Computed values

- hexagonal NaVMo₂Se₆ (P6₃/mcm), temperature: 300: Boltzmann equation in r2SCAN mean lattice thermal conductivity in r2SCAN at 300 K 6.6 W/(m K), lattice thermal conductivity in its worst direction at 300 K by the Boltzmann equation in r2SCAN 0.47 W/(m K), ratio of the best direction's lattice thermal conductivity to the worst's at 300 K by the Boltzmann equation in r2SCAN 20.37, mean width of the phonons, as a share of their frequency, at 300 K by the Boltzmann equation in r2SCAN 1.21 %, share of the lattice thermal conductivity that is tunnelling between modes at 300 K by the Boltzmann equation in r2SCAN 2.20 %
- trigonal HfMoTe₂SeS (P3̄m1), temperature: 300, bands: hse06, doping: 20: Boltzmann transport at a constant relaxation time (r2SCAN's bands fitted to HSE06's, with spin-orbit coupling) Seebeck coefficient with 10²⁰ electrons per cm³ at 300 K from the bands alone -153 μV/K, conductivity mass with 10²⁰ electrons per cm³ at 300 K 0.54 mₑ, complexity factor with 10²⁰ electrons per cm³ at 300 K 4.0, peak power factor with electrons at 300 K for 10 fs 12.4 μW/(cm K²), peak power factor with electrons at 300 K for 10 fs along the best axis 18.6 μW/(cm K²), ratio of the best axis's peak power factor with electrons at 300 K to the worst axis's at that doping 1000
- tetragonal BaRh₂Sb₂ (I4/mmm), spin-orbit: if heavy: Eliashberg theory (on r2SCAN's linear response, with PBEsol's spin-orbit correction) superconducting temperature by isotropic Eliashberg theory 0.8 K, superconducting temperature by anisotropic Eliashberg theory in r2SCAN, with any correction for spin-orbit coupling 1.0 K, electron-phonon coupling λ 0.52, logarithmic mean energy of the phonons that couple in r2SCAN, with any correction for spin-orbit coupling 9.1 meV, Sommerfeld coefficient γ in r2SCAN, with any correction for spin-orbit coupling 12.21 mJ/(mol K²), London penetration depth without defects in r2SCAN, with any correction for spin-orbit coupling 64 nm
- tetragonal TaReSi₄ (P4/mmm): r2SCAN meta-GGA volume 13.6 Å³/atom
- Zr₂BS MAX phase: DFT (PBEsol) shear modulus 108 GPa, Young's modulus 262 GPa
- rhombohedral SrAlGeO₃(BO₃) (R3̄): r2SCAN meta-GGA scattering efficiency of the strongest Raman line above 50 cm⁻¹ 36.9 10⁻⁹ per cm and steradian, scattering efficiency of all the Raman lines above 50 cm⁻¹, longitudinal ones aside 99.7 10⁻⁹ per cm and steradian, share of the strongest Raman line in the spectrum's area 37 %, highest vibration at Γ, without the longitudinal shift 1235 cm⁻¹
- rhombohedral Ti₅CS₄ (R3̄m), spin-orbit: if heavy: r2SCAN meta-GGA resistivity at 300 K of a square wire 8 nm wide in r2SCAN, with any correction for spin-orbit coupling 60.9 μΩ cm
- orthorhombic CdZn₂WN₄ (Pmn2₁), gap: HSE06, wavelength: 193, period: 100, width: 30, height: 150: an index that was given by hand (remark: with an index that was given by hand) wire-grid extinction ratio at 193 nm 61.5 dB, wire-grid transmittance at 193 nm 28 %, film's refractive index n at 193 nm 2.21, film's extinction coefficient k at 193 nm 1.18
- cubic SbAs₃O₆ (P2₁3): HSE06 hybrid DFT computed band gap 4.76 eV
- hexagonal SrNiH₃ (P6₃/mmc): r2SCAN, from the optical spectrum plasma energy of the free electrons 3.07 eV
- V2O5 (C2/m): r2SCAN+U+rVV10 shear modulus 40 GPa, Young's modulus 102 GPa
- tetragonal SrY₂H₄O₂ (I4/mmm): r2SCAN meta-GGA holes' least distance to the next band, among the states near their edge 1.70 eV, hole mass in the lightest direction 0.42 mₑ, hole mass in the heaviest direction 0.46 mₑ, distance from the holes' edge to the other spin's 0.00 eV, holes' distance to the next band at their edge 1.87 eV